{"compound": "tetragonal Ag3Mg4(110)", "space_group": "I4/mmm", "method": "DFT (r2SCAN)", "work function [eV]": 4.08}
{"compound": "G-lanthanum disilicate", "space_group": "P2_1/c", "method": "hybrid DFT (HSE06)", "calculated bandgap energy [eV]": 6.94}
{"compound": "orthorhombic Sn4In2NiEr2(130)", "space_group": "Cmmm", "system": "non-spin-polarized", "method": "r²SCAN+rVV10", "work function [eV]": 4.30}
{"compound": "Cu2GaAlSe4", "space_group": "I-4", "method": "DFT (r2SCAN)", "lattice contribution to the thermal conductivity at room temperature, maximized over direction (Boltzmann equation, r2SCAN functional) [W/m-K]": 6.83}